Mg2SiO4 (P-3m1, No. 164), In-for-Si substitution, 1 out of 6
functional: PET-OMat-S (machine-learned potential)
energy of substitution: 6.2 eV

chalcopyrite AgAlSe2, Cd-for-Ag substitution, 1 out of 10
functional: optB86b-vdW
remark: doubtful: it includes the strain energy of another functional's geometry
energy of substitution: 0.6 eV

SrWO4 (C2/c, No. 15), Sc-for-Sr substitution, 1 out of 4
functional: hybrid DFT (HSE06)
remark: doubtful: it includes the strain energy of another functional's geometry
energy of substitution: 1.8 eV

Cd5HgS3Se3 (P3m1, No. 156), Mn-for-Cd substitution (site 1 of 5), 1 out of 15
functional: DFT (r2SCAN)
energy of substitution: -0.5 eV

SrIn2P2 (R-3m, No. 166), Sn-for-In substitution, 1 out of 14
functional: hybrid DFT (HSE06)
remark: doubtful
energy of substitution: 1.5 eV

InAl6P4As3 (R3m, No. 160), Ge-for-P substitution (site 3 of 4), 1 out of 12
functional: BLYP
remark: doubtful: it includes the strain energy of another functional's geometry
energy of substitution: 2.0 eV

Hf2ZrS4Se2 (P3m1, No. 156), Te-for-Se substitution (next to 3 Hf), 1 out of 8
functional: r2SCAN+rVV10+SOC
energy of substitution: 1.0 eV

CoAlSi (F-43m, No. 216), Cu-for-Co substitution, 1 out of 8
functional: DFT (LDA)
energy of substitution: 0.7 eV

Ti5W3C4 (R3m), V substituting for W (site 3 of 3), 1 in 12
functional: SOGGA
remark: doubtful: it includes the strain energy of another functional's geometry
energy of substitution: -0.4 eV

NbWCr2 (P4/mmm, No. 123), Mo-for-W substitution, 1 out of 8
functional: hybrid DFT (HSE06)
energy of substitution: 0.1 eV

LaAuBi (P63/mmc, No. 194), Pd-for-Au substitution, 1 out of 12
functional: MS-PBEl
remark: doubtful: it includes the strain energy of another functional's geometry
energy of substitution: 0.0 eV

Hf3Zr2TiN6 (P-3m1), O substituting for N (site 2 of 3), 1 in 24
functional: hybrid DFT (HSE06)
remark: doubtful: it includes the strain energy of another functional's geometry
energy of substitution: -1.1 eV